1. TiCoAl (space group P63/mmc), Zn substituting for Al (site 1 of 2), 1 in 12: r2SCAN+rVV10 substitution energy 0.45 eV
2. orthorhombic ZnGaNO (space group Pca2_1), arsenic atom occupying a nitrogen lattice site (As_N), substituted fraction x = 1/8: DFT (LDA) (remark: doubtful: it includes the strain energy of another functional's geometry) substitution energy 2.81 eV
3. orthorhombic InGa2P2Sb (space group Imm2), germanium atom occupying a phosphorus lattice site (Ge_P) (next to 4 Ga), substituted fraction x = 1/10: DFT (r2SCAN) substitution energy 0.92 eV
4. IrNi2 (space group I4/mmm), Cu substituting for Ni, 1 in 18: PET-OMat-S (machine-learned potential) substitution energy 0.20 eV
5. CuAl2O4 (space group Fd-3m), Re substituting for Al, 1 in 8: AM05 (remark: doubtful: it includes the strain energy of another functional's geometry) substitution energy 3.74 eV
6. Lu2Te3 (space group R-3), Zr substituting for Lu (site 2 of 3), 1 in 12: hybrid DFT (HSE06) (remark: doubtful: it includes the strain energy of another functional's geometry) substitution energy 1.82 eV
7. tetragonal Ca2Zn2In (space group P4/mbm), lead atom occupying an indium lattice site (Pb_In), substituted fraction x = 1/6: DFT (PBEsol) substitution energy -0.06 eV
8. ScRh3Si7 (space group R-3c), As substituting for Si (8-fold site), 1 in 28: r2SCAN+D3(BJ) (remark: doubtful: it includes the strain energy of another functional's geometry) substitution energy 1.08 eV
9. tetragonal MgZr2In (space group P4/mmm), gallium atom occupying an indium lattice site (Ga_In), substituted fraction x = 1/8: r2SCAN+SOC (remark: doubtful: it includes the strain energy of another functional's geometry) substitution energy -0.09 eV
10. CdGe2O5 (space group P-1), Au substituting for Cd, 1 in 4: r2SCAN+rVV10 (remark: doubtful: it includes the strain energy of another functional's geometry) substitution energy 4.12 eV
11. Ti2Cu3Al3 (space group Pmmm), In substituting for Al (site 2 of 3), 1 in 12: DFT (r2SCAN) substitution energy 0.59 eV
12. HfZrTa2Te8 (space group P-3m1), I substituting for Te (site 1 of 4), 1 in 24: r2SCAN+D3(BJ) substitution energy -0.40 eV
13. wolframite-type MgMoO4, gold atom occupying a magnesium lattice site (Au_Mg), substituted fraction x = 1/4: DFT (PBEsol) substitution energy 7.38 eV
14. trigonal TiMo3Si2C6 (space group P3m1), nitrogen atom occupying a carbon lattice site (N_C) (site 5 of 6), substituted fraction x = 1/24: r2SCAN+SOC (remark: doubtful: the cells may differ in a second way, such as a distortion that only some of them made, so their differences needn't come from the stated change) substitution energy -1.37 eV
15. Heusler FeCo2Ge, molybdenum atom occupying an iron lattice site (Mo_Fe), substituted fraction x = 1/8: SevenNet-0 (machine-learned potential) substitution energy 0.58 eV
16. orthorhombic La2ScPd4Sb3 (space group C222), yttrium atom occupying a lanthanum lattice site (Y_La), substituted fraction x = 1/6: rev-vdW-DF2 (remark: doubtful: it includes the strain energy of another functional's geometry) substitution energy 0.47 eV